Task: estimate the HSE06 result for an ultrathin sheet of Br2 Cl1 Cr1.
Answer: net magnetic moment μ 0.75 μB/atom

Task: estimate the PBE result for Ge1 Mo2 Si1(100) surface (P2₁, monoclinic) (14.8 Å thick).
Answer: workfunction 4.29 eV